DFT results

crystal & symmetry & theory & average linear CTE (300–1000 K, HSE06) [ppm/K] & mean linear thermal expansivity α$_V$/3 at 300 K from HSE06 [ppm/K] & HSE06 Grüneisen parameter γ at 300 K & HSE06 thermal pressure coefficient at 300 K [MPa/K] \\
\hline
TmMoO$_4$ & C2/c & hybrid HSE06, quasi-harmonic to first order & 9.2 & 8.0 & 1.47 & 3.93 \\